Simulation summary

We ran r²SCAN+U on CaCr$_3$(P$_2$O$_7$)$_2$ (P2$_1$/c, no. 14) and found that its effective electron mass in the c direction is 7.0 m0.
We ran DFT-r2SCAN on CaZn$_2$TcN$_4$ (Pmn2$_1$, no. 31) and found that its m$_e$*[010] is 2.5 m0, its effective electron mass in the c direction is 2.8 m0 and its conduction-band effective mass along a is 15 m0.
We ran DFT-r2SCAN on Zr$_2$FePtBi$_2$ (I$\bar{4}$2d, no. 122) and found that its electron effective mass in the ab plane is 0.44 m0 and its effective electron mass in the c direction is 0.42 m0.
We ran r²SCAN+rVV10 on LiCdPSe$_4$ (I$\bar{4}$, no. 82) and found that its electron effective mass in the ab plane is 1.4 m0 and its effective electron mass in the c direction is 0.88 m0.